Simulation summary

Q: What does DD-PBE0 on HSE06 geometries give for a Cr substitutional in C [Fd-3m] (charge 0, spin 1, about Td symmetry, nucleus: Cr with 12 C at 1.78 to 2.57 Å, part of the defect and with the most spin) (remark: transition-metal guests' couplings missed their lab check; the orbital term is left out, and may be large)?
A: The ⁵³Cr isotropic HFCC a_iso is 7.76 MHz and the anisotropic hyperfine constant b of ⁵³Cr (A∥ = a + 2b) is 0.00 MHz.

Q: What does HISS give for antisite Ga on the Sb sublattice in zinc-blende GaSb [F-43m] (net spin 1 μB at charge -1 and 0 μB at charge -2) (remark: from an extrapolated curve; such values missed their lab check)?
A: The Franck–Condon shift d_FC in charge state -1, from the geometry of charge state -2 is 0.11 eV and the Huang–Rhys factor on the q = -1 potential energy surface, starting from the q = -2 structure is 8.4.

Q: What does HSE06 give for an Au dopant on a Ga site in cubic GaAs (net spin 1 μB at charge -1 and 0 μB at charge -2)?
A: The mass-weighted structural difference ΔQ = (Σ m_i ΔR_i²)^½ between charge states -1 and -2 is 2.45 amu^½ Å and the largest shift in atomic position between the relaxed -1 and -2 charge states is 0.08 Å.

Task: estimate the optB86b-vdW on r²SCAN geometries result for Pt diffusion by exchange with a vacancy in ZrB2 [P6/mmm] (on Zr's site, paired with a vacancy of Zr) (remark: not checked against measurements; may not be converged with the cell's size).
Answer: solute–vacancy binding enthalpy at 0 K (positive when the pair is bound) 0.50 eV

Q: What does harmonic transition-state theory on RPBE//rev-vdW-DF2 give for CH3CH2OH(ads) → CH2CH2OH(ads) + H(ads) on the Pt(111) surface (remark: the reactant is unbound in this method, so this means little)?
A: The log10(k_f/s⁻¹) at 200 °C is 2.1, the log10(k_f/s⁻¹) at 300 °C is 3.8 and the log10(k_f/s⁻¹) at 400 °C is 5.0.

Task: estimate the DD-PBE0 on HSE06 geometries result for a Te–B defect pair (Te_Si–B_Si) in diamond cubic Si (charge 0, spin 1/2, about Cs symmetry, nucleus: Si with 4 Si at 2.36 Å, 5.8 Å from the atom with the most spin, mean of 2 alike) (remark: the cell is far too small for this state; sensitive to the k-mesh).
Answer: net spin within the atom's Voronoi cell 0.006 electrons

Task: estimate the RPBE//r²SCAN+rVV10 result for the etch step *TaO + *Cl → TaOCl(g) (the Ta is an adatom, and takes Cl from the terrace) on Ta(110) with a terrace Cl coverage of 0.8 nm⁻² (1.23 nm² cell) (remark: not checked against measurements).
Answer: energy barrier from the start of the reaction path 0.31 eV and E_a,rev (from the adsorbed products) 0.25 eV

Task: estimate the r²SCAN+rVV10 result for the band of the bend of NH bonded to two Si (2 modes per cell) at the reacting site before the step N-H* + B2H6 → N-B2H5* + H2 on NH2/NH-terminated β-Si3N4(0001) (6.0 NH2 nm⁻², 6.0 NH nm⁻²) (1.5 nm² cell) (remark: not checked against measurements).
Answer: I_IR per cell (E ⊥ surface) 20 km/mol

Task: estimate the DD-RSH-CAM result for the Ta interstitial in GaAlSb2 [P-4m2] (an ordered alloy) (remark: a lower state may be missing; this method missed its lab check on levels).
Answer: zero-phonon transition energy for electron capture by the q = +2 defect 0.66 eV, relaxation energy E_rel (electron capture, initial charge +2) 0.10 eV, mean phonon energy E_ph for capture of an electron by the +2 charge state 21 meV, S (Huang–Rhys, lower bound) for e⁻ capture at q = +2 4.7, classical activation energy for non-radiative electron capture by a centre of charge +2 0.77 eV and PL peak position for radiative electron capture by the +2 charge state 0.56 eV

Task: estimate the r2SCAN result for the oxygen vacancy (V_O) close to the interface of indium-terminated InAs(001) with Al2O3 (1.1 Å into the amorphous Al2O3 from interface 2, the lower cation-terminated (001) face of InAs against Al2O3, at a site bonded to 2 Al + 1 In) (remark: one site in one model; one charge is only metastable; not converged with the cell's size; a lower structure may be missing; the same calculation in HSE06 missed its lab check).
Answer: thermodynamic charge transition level ε(+2/+1) referenced to the InAs valence band maximum 0.94 eV and thermodynamic charge transition level ε(+2/0) referenced to the InAs valence band maximum 0.60 eV

Q: What does PW6B95-D3(BJ)//ωB97X-D3(BJ) give for the gas-phase protolysis SiH(N(CH3)2)3 + HCOOH → Si(N(CH3)2)3(OCHO) + H2?
A: The H(products) − H(reactants) at 298 K is -106.4 kJ mol⁻¹.

Task: estimate the PBEsol result for transgranular (lattice) diffusion of Mg in fcc Cu (remark: the same calculation in r2SCAN missed its lab check).
Answer: E_m of the substitutional Mg–Cu vacancy pair 0.79 eV

Task: estimate the HSE06 result for a Sr–F defect pair (Sr_Hf–F_O) in ferroelectric orthorhombic HfO2 (charge 0, spin 1/2, on the O site with 3 Hf at a mean 2.10 Å, about C1 symmetry, nucleus: F with 2 Hf at 2.09 to 2.18 Å and 1 Sr at 2.44 Å, part of the defect, 3.4 Å from the atom with the most spin) (remark: this charge is never the stable one; the electron may be partly the host's own).
Answer: net spin within the atom's Voronoi cell 0.000 electrons

Q: What does r2SCAN give for an In-vacancy defect near the interface of pseudomorphically strained In0.5Ga0.5As on InP(001) (2.2 Å into the In0.5Ga0.5As from interface 1, at a site bonded to 4 As) (remark: one site in one model; a nearby site is lower; a lower state of another sort isn't counted; a broken-symmetry spin state; the same calculation in HSE06 missed its lab check)?
A: The effective U for charge state -2 is 0.28 eV.

Q: What does r2SCAN give for a Nb dopant on a Ti site in rhombohedral BaTiO3 [R3m]?
A: The nearest-neighbour Nb–O distance, charge state +1 is 1.94 Å, the off-center displacement of Nb (charge state +1) is 0.08 Å, the nearest-neighbour Nb–O distance, charge state 0 is 1.95 Å and the off-center displacement of Nb (charge state 0) is 0.10 Å.

Task: estimate the r2SCAN result for near-interface trivalent silicon (two Si back bonds, one O back bond), Al2O3 on Si(001) (0.6 Å into the Si from interface 2, the lower (001) face of Si against Al2O3, total charge 0, reaction: Si• + HCl → Si-Cl + H) (remark: one path at one site in one model; the released atom ends up bonded, not free; an end point may not be fully relaxed; the path dips below its start; the path dips below its end; not checked against measurements).
Answer: reaction energy, ΔE -1.21 eV

Q: What does DD-PBE0 on HSE06 geometries give for Cl on O's site next to Li on Ga's site in beta-Ga2O3 [C2/m] (charge +1, spin 1, on the Ga site with 4 O at a mean 1.84 Å and the O site with 3 Ga at a mean 1.91 Å, about Cs symmetry, nucleus: Ga with 4 O at 1.82 to 1.89 Å, 1.89 Å from the atom with the most spin, mean of 2 alike) (remark: the sign means little, as η is near 1)?
A: The C_Q(⁶⁹Ga) is -24.8 MHz.

Task: estimate the r2SCAN result for cleavage through a sheet of Ge on Al sites in the (10-10) plane of AlN [P63mc] (wurtzite structure, 1.62 Ge per nm² or 1 per 4 primitive cells of the plane, neutral cell, cut between atomic planes 1.79 Å apart, with Al and N outermost on both sides).
Answer: largest site magnetic moment with the two halves pulled rigidly apart by 0.25 Å 0.24 μ_B, largest site magnetic moment with the two halves pulled rigidly apart by 0.45 Å 0.26 μ_B, largest site magnetic moment with the two halves pulled rigidly apart by 0.65 Å 0.27 μ_B, largest site magnetic moment with the two halves pulled rigidly apart by 0.9 Å 0.28 μ_B, largest site magnetic moment with the two halves pulled rigidly apart by 1.4 Å 0.28 μ_B and largest site magnetic moment with the two halves pulled rigidly apart by 2.2 Å 0.27 μ_B

Task: estimate the ωB97M-V/C-PCM//B3LYP-D4 result for the aqueous cleavage of the Si-O bond of SiF3-OSi(CH3)3 (a cluster model of a silylated oxide or low-k film) by water (3 further explicit waters, in pure water, associative path) (remark: this method missed its lab check).
Answer: Gibbs energy of activation at 25 °C taken as the largest increase from the reactants or any preceding minimum 46.6 kJ mol⁻¹ and decadic logarithm of the Eyring–Polanyi rate per bond in s⁻¹ at 25 °C in neat water 4.6

Task: estimate the RPBE//rev-vdW-DF2 result for CH2CH(O)CCH* + O* -> CHCCH(CH)O* + OH* on Ir (100).
Answer: activation energy relative to the separately adsorbed reactants 1.15 eV

Task: estimate the RPBE//rev-vdW-DF2 result for the reaction AlCpCl* → AlCl* + (Cp)* on Al/Cu-terminated θ-CuAl2(101) (remark: this method puts whole depositions too far uphill).
Answer: energy change of the surface reaction, each species adsorbed on its own 0.15 eV

Task: estimate the r²SCAN with HSE06 band edges result for a C dopant on an O site in zircon-type HfSiO4 (in the growth that favours it most, with chemical potentials relative to the elements of 0 eV for C and -4.36 eV for O) (remark: not checked against measurements).
Answer: defect formation energy ΔH_D,q (q = +1, E_F = E_V) 1.95 eV

Q: What does rev-vdW-DF2 give for a 5-atom Sb cluster on 4H-SiC(0001), with one H on each top Si atom (lowest form found, unreacted with the surface) (remark: the same calculation in r2SCAN+rVV10 missed its lab check; rests on an intact structure that is metastable against reacting with the surface)?
A: The per-atom dissociation energy of the supported cluster into isolated adatoms is 2.21 eV and the energy cost of splitting off one atom as an isolated adatom is 1.60 eV.

Task: estimate the optB88-vdW//rev-vdW-DF2 result for the reaction Al(CH3)2* + CuCl* → Al(CH3)2Cl* + Cu* on Al/Cu-terminated η2-CuAl(001) (axes b < c < a) (remark: this method puts whole depositions too far uphill).
Answer: energy change of the surface reaction, each species adsorbed on its own -0.01 eV